r²SCAN+rVV10 gives a single Sn atom adsorbed on Rh(100) (remark: the program warned about an electronic state) a distance to the nearest Rh atom (at its lowest site) of 2.67 Å, a height above the clean surface's outermost atom (at its lowest site) of 1.88 Å, a Bader charge (at its lowest site) of 0.52 e and a magnitude of its Hirshfeld spin moment (at its lowest site) of 0.00 μB.